Simulation summary

PBE+D3 run on GaAl3As4 (P2/m), -1% biaxial strain in the (100) plane finished: density of states within about 0.2 eV of the Fermi level = 0.325 states/eV per atom
r2SCAN+SOC run on GeSb2Se2Te2, sheet, -0.75% uniaxial strain along a shortest lattice vector finished: theoretical smallest direct gap = 0.434 eV